Computed values

## interstitial H in amorphous In-Al-Zn-O with an In:Al:Zn atomic ratio of 3:1:2, mean over sites
DFT-HSE06 results
remark: a learned potential made the glass; not checked against measurements; in r2SCAN it would probably ionise first at some sites
min. hopping barrier (single hop), H moving among metals, charge state -1: 0.75 eV